Calculated properties

When Al2Ga3As4Sb in Imm2, No. 44 is calculated with r2SCAN, the a-axis length is 4.081 angstrom, the unit cell dimension b is 4.082 angstrom, the cell length c is 28.82 angstrom, the mass per unit volume is 4.736 g/cm^3 and the average nearest-neighbor distance is 2.484 angstrom.
We ran r2SCAN on MgRb2CsBr5 in Immm, No. 71 (-1.5% isotropic strain within the (100) plane) and found that its a-axis length is 5.327 angstrom, its unit cell dimension b is 7.822 angstrom, its cell length c is 15.78 angstrom, its mass per unit volume is 3.675 g/cm^3, its average nearest-neighbor distance is 2.948 angstrom and its shortest Cs–neighbor distance in the first coordination shell is 3.861 angstrom.